Calculated properties

| compound | symmetry | system | theory | result |
|---|---|---|---|---|
| ordered Ba0.75Sr0.25MoO4 | P1, No. 1 | biaxially strained by +0.75% in the (010) plane | PET-OMAD-S (machine-learned potential) | energy relative to the unstrained cell 0.537 meV/atom; mean in-plane stress, positive in tension 0.739 GPa |
| ordered In0.5Ga0.5Se | R3m, No. 160 | - | rev-vdW-DF2 | shear modulus (Hill average) 16.19 GPa; Young's modulus (Hill average) 40.51 GPa; elastic constant C11 72.21 GPa; elastic constant C12 20.59 GPa; elastic constant C13 11.51 GPa |
| Sn3SeTe2 | P-3m1, No. 164 | under an applied pressure of 8 GPa | DFT-PBEsol | volume 26.0 Å³/atom |
| TiMoHf2 | Fm-3m, No. 225 | - | DFT-PBE | energy of formation 0.05 eV/atom |
| RbCa4AsO3 | P-6m2, No. 187 | -0.8% [0001] uniaxial strain | PET-OMat-S (machine-learned potential) | volume 24.9 Å³/atom |
| Hf2CoNiSi2 | R3m, No. 160 | +1% [0001] uniaxial strain | DFT-PBEsol | calculated band gap 0.00 eV |
| In3GaNSb3 | Pmm2, No. 25 | - | DFT (LDA) | density of states within about 0.2 eV of the Fermi level 0.237 states/eV per atom |
| ordered Hf0.2Zr0.8N | I4/m, No. 87 | -0.5% [001] uniaxial strain | DFT-PBEsol | density of states within about 0.2 eV of the Fermi level 0.315 states/eV per atom; energy relative to the unstrained cell 0.616 meV/atom; uniaxial stress, positive in tension -3.052 GPa |